Computed values

ordered In0.75Ga0.25N in Cm
functional: HSE
magnetization M: 0.0 μB/atom

KNiO2 in Pbca
functional: r2SCAN+U
magnetization M: 0.0 μB/atom

Ti3Bi in R-3c
functional: GGA-PBEsol
magnetization M: 0.0 μB/atom

LaInN2 in I-42d
functional: r²SCAN
magnetization M: 0.0 μB/atom

Ge31Si in P3m1
functional: r²SCAN
magnetization M: 0.0 μB/atom

ScNbN in P4/mmm
functional: GGA-PBEsol
magnetization M: 0.0 μB/atom

ZrRhSi in P-62m
functional: GGA-PBEsol
magnetization M: 0.0 μB/atom

Mn10FeGe9N20 in I-4
functional: r²SCAN
magnetization M: 0.1 μB/atom

NdScTe6 in C2/m
functional: r2SCAN+rVV10
remark: 4f moments left out
magnetization M: 0.0 μB/atom

β-LiGaO2
functional: r²SCAN
magnetization M: 0.0 μB/atom

AgSi2P3 in Cmc21
functional: HSE06+D3
magnetization M: 0.0 μB/atom

Mg6Se7 in P-3m1
functional: r2SCAN+rVV10
magnetization M: 0.0 μB/atom

Sr3WO6 in Cc
functional: r2SCANh
magnetization M: 0.0 μB/atom

Zn3Ta2Se3 in Pmc21
functional: r²SCAN
magnetization M: 0.0 μB/atom

KGeB3 in Cmcm
functional: r²SCAN
magnetization M: 0.0 μB/atom

CaIn4Te3 in I4/mcm
functional: HSE
magnetization M: 0.0 μB/atom